tetragonal PtPd3Ni4 (space group I4/mmm), (001) biaxial strain, ε = -3% by TM → calculated band gap 0.00 eV
tetragonal MnFe2MgN (space group P4/mmm), (001) biaxial strain, ε = -1% by sX-LDA → calculated band gap 0.00 eV